Computed values

According to SOGGA, the (110) surface of MgAg2Cu in Fm-3m (11.1 Å film) (remark: doubtful: it includes the strain energy of another functional's geometry) has a surface energy of 1.20 J/m². At the PBEsol+D3 level, trigonal Lu<sub>2</sub>O<sub>2</sub>Se(11-20) surface in P-3m1, #164 (film thickness 5.6 Å) (remark: doubtful: it includes the strain energy of another functional's geometry) shows a surface energy of 1.61 J/m². According to r2SCAN+SOC, the (010) surface of Ti3AuAl2 in Cmmm (17.6 Å film) has a surface energy of 1.93 J/m². According to PBEsol, the (110) surface of HoPdBi in F-43m (4.7 Å film) has a surface energy of 0.98 J/m². At the r2SCAN+rVV10 level, the (10-10) surface of FePt2 in P-62m (19.1 Å film) (remark: doubtful: it includes the strain energy of another functional's geometry) shows a surface energy of 2.27 J/m². At the r²SCAN level, tetragonal Hg<sub>2</sub>SiS<sub>4</sub>(101) surface in I-42m, #121 (film thickness 15.1 Å) shows a surface energy of 0.15 J/m². According to HSE06, the (100) surface of Ti2V3Si4 in P21/c (12.1 Å film) (remark: doubtful: it includes the strain energy of another functional's geometry) has a surface energy of 2.22 J/m². At the PBEsol level, monoclinic BaSn<sub>2</sub>Te<sub>3</sub>(100) surface in C2/c, #15 (film thickness 14.0 Å) shows a surface energy of 0.29 J/m². According to MACE-MPA-0 (machine-learned potential), cubic YbB<sub>12</sub>(001) surface in Fm-3m, #225 (film thickness 7.5 Å) has a surface energy of 3.36 J/m². At the r2SCAN+SOC level, the (101) surface of Ir3Si in I4/mcm (6.6 Å film) (remark: doubtful: it includes the strain energy of another functional's geometry) shows a surface energy of 2.36 J/m². According to optB86b-vdW, monoclinic NbWGe<sub>4</sub>(100) surface in C2/m, #12 (film thickness 12.5 Å) (remark: doubtful: it includes the strain energy of another functional's geometry) has a surface energy of 1.62 J/m². According to MS1, monoclinic AgInSTe(010) surface in Cc, #9 (film thickness 8.6 Å) (remark: doubtful: it includes the strain energy of another functional's geometry) has a surface energy of 0.30 J/m².